Calculated properties

crystal & space group & functional & remark & magnetic moment [μB/atom] \\
\hline
Na2CrCl4 & P21/c & r²SCAN & - & 0.0 \\
MgAgAs-type NiErSb & - & r²SCAN & 4f moments left out & 0.0 \\
NaNi2TeO6 & C2221 & r2SCAN+U & - & 0.0 \\
skutterudite-type NiSb3 & - & r2SCAN+rVV10 & - & 0.0 \\
epsilon-vanadium oxyphosphate & Cc & r²SCAN & - & 0.0 \\
Li14Ba2Pt3 & R-3m & r²SCAN & - & 0.0 \\
HfUGd2N4 & R3m & r²SCAN & the magnetic order is undecided & 0.0 \\
Sr2SI2 & P-3m1 & r²SCAN & - & 0.0 \\
ThRaBr6 & P-31c & r2SCAN+rVV10 & - & 0.0 \\
Pd3Ni3Si2B & P-62m & r²SCAN & - & 0.0 \\
Fe4F13 & C2/m & r2SCAN+U & - & 0.1 \\
TiF3 (titanium(III) fluoride) & C2/c & r2SCAN+U & - & 0.2 \\
tetragonal perovskite strontium hafnium oxide & - & PBE0 & - & 0.0 \\
Rh3Se8 & R-3 & r²SCAN & - & 0.0 \\
RhVO4 & P-421m & r2SCAN+rVV10 & - & 0.0 \\
Ti2Ba4O7 & C2/m & r²SCAN & the magnetic order is undecided & 0.1 \\
CoKH3 & Pm-3m & r²SCAN & - & 0.2 \\
Cu2RaS2 & I4/mmm & HSEsol & - & 0.0 \\
Mn5Ge3N8 & P-4 & r²SCAN & - & 0.2 \\
PaNiSi & P63/mmc & r²SCAN & - & 0.2 \\
PtCa2Si & Cmcm & PBE & - & 0.0 \\
BiBaF6 & C2 & r²SCAN & - & 0.0 \\
Mn2YCP & Cmcm & r²SCAN & - & 0.0 \\
TiRb2Sb2S6 & P-3 & r2SCAN+rVV10 & - & 0.0 \\